{"compound": "C2N2Se3", "space_group": "Pnma", "system": "using the C2N2S3 cell parameters", "method": "r2SCAN+D3(BJ)", "polycrystalline shear modulus in the Voigt-Reuss-Hill approximation [GPa]": 10.25, "aggregate Young's modulus Y (VRH) [GPa]": 27.19, "Poisson's ratio νH in the Hill approximation": 0.326}
{"compound": "AgZn5", "space_group": "P4/mmm", "method": "DFT (r2SCAN)", "bulk modulus B0 [GPa]": 92}